Calculated properties

formula & symmetry & case & theory & result \\
\hline
Ba2CoOsO6 & I4/mmm & on the lattice of Sr2CoOsO6 & MACE-MPA-0 (machine-learned potential) & G_VRH 56.77 GPa; E_VRH 151.9 GPa; VRH Poisson's ratio 0.338; longitudinal sound velocity v_l (polycrystalline) 5.370 km/s; isotropic aggregate V_S 2.654 km/s; θ_D from elastic constants 379.5 K \\
A7 P & R-3m & -1% uniaxial strain along [1-100] & N12 & D(E) averaged from about 0.2 eV below to about 0.2 eV above E_F 0.163 states/eV per atom; mean magnitude of the group velocity on the Fermi surface 6.266 10⁵ m/s \\